DFT results

| Formula | Space group | Case | Functional | Remark | Result |
|---|---|---|---|---|---|
| Si-Si bond cleavage in SiH$_2$(OH)-SiH$_2$OH (a cluster model of silicon) by HF$_2$⁻ in aqueous solution | - | extra explicit waters: 3, etchant: 1 M, mechanism: associative | DLPNO-CCSD(T)/CBS//B3LYP-D4 plus ωB97M-V/SMD solvation | this method missed its lab check; in ωB97M-V/SMD it lies below a neighboring minimum, so is no barrier from that side | Gibbs energy of the third transition state relative to the separated reactants (2 H transfers, 25 °C) 59.6 kJ/mol |
| dissociative ionization of gaseous ZrClBr into ZrCl + Br⁺ + 2 e⁻ by electron impact | - | - | B2GP-PLYP-D3(BJ)//ωB97X-D3(BJ) | not checked against measurements; a ground state's spin is unsure | thermochemical threshold energy at 0 K 16.50 eV |
| monoclinic gallium(III) oxide | - | Sb substitutional on Ga (SbGa), oct. Ga site, uncharged, defect conc. 1E20/cm³ | PBEsol (partly with r²SCAN force constants) + T-matrix and Boltzmann transport | the same calculation in r2SCAN missed its lab check; the longest shear waves are probably too slow | mean phonon-defect scattering rate (1 THz) 1.7 ns⁻¹ |
| unsupported 6-cation-layer HfO$_2$ (001) slab cleaved from the tetragonal P42/nmc phase | - | indexed with a = 3.6 Å, b = 3.6 Å, c = 5.2 Å, 1 × (O → NH) per 25 Å² on each surface | r²SCAN+rVV10 | not checked against measurements; it may have no barrier to the lower form; only metastable | change from the bulk in the spacing between cation layers 1 and 2 (counted from the surface, mean of both faces) 0.5 %; change from the bulk in the spacing between cation layers 2 and 3 (counted from the surface, mean of both faces) 0.7 %; change from the bulk in the spacing between cation layers 3 and 4 (counted from the surface, mean of both faces) 0.5 % |
| gaseous GaH(NMe2)2⁺ | - | doublet, cation of: bis(dimethylamido)hydridogallium | ωB97X-D3(BJ) | - | Ga-H distance (center to ligand) 1.532 Å; shortest Ga-N distance (center to ligand) 1.776 Å; longest Ga-N distance (center to ligand) 1.994 Å; smallest H-Ga-N angle 111 degrees; largest H-Ga-N angle 138 degrees; N-Ga-N angle 111 degrees |
| polar orthorhombic (Pca21) ZrO2 with Sr on 6.25% of the cation sites and compensating vacancies on 3.12% of the O sites, with the dopants filling adjacent cation planes in turn, normal to the polar phase's b axis | - | stress-free, Zr30Sr2O62 cell, single domain, axis 1 the long one and 3 along the polarization as counted from fluorite | DFT (PBEsol) | not checked against measurements | piezoelectric constant d33 -1.5 pm/V; piezoelectric constant d31 -2.7 pm/V; piezoelectric constant d32 -3.2 pm/V; piezoelectric constant d15 -6.3 pm/V; piezoelectric constant d24 7.8 pm/V; piezoelectric constant d33,f of a clamped film (along c) -3.35 pm/V |
| TiTaN$_2$ | I4$_1$/amd | vacancy-mediated migration of Cu, ordered-alloy cell, substitutional defect at N as a complex with a N monovacancy | RPBE on r²SCAN geometries | not checked against measurements | solute-vacancy binding energy (positive if they attract) 0.44 eV |
| wurtzite AlN | P63mc | vacancy of Al, charge 0, spin 3/2, about C3v symmetry, nucleus: Al with 4 N at 1.86 to 1.91 Å, 3.13 Å from the atom with the most spin, mean of 3 alike | DD-PBE0 on HSE06 geometries | - | quadrupole coupling eQVzz/h of ²⁷Al 4.05 MHz; net spin on the atom (in its Voronoi cell) -0.002 electrons |